With PBE, we obtain for Si2GeC [P3m1, #156] (remark: doubtful: it includes the strain energy of another functional's geometry) an enthalpy of mixing ΔH_mix from the P63mc end members SiC and SiGe of 479.5 meV per atom.